Simulation summary

Ti2WAl5 [Pmm2], +1% biaxial strain in the (001) plane by DFT-PBEsol → distance from aluminum to the furthest atom in its first coordination sphere 2.945 Å, ε_⊥ (normal to the (001) plane) -1.040 %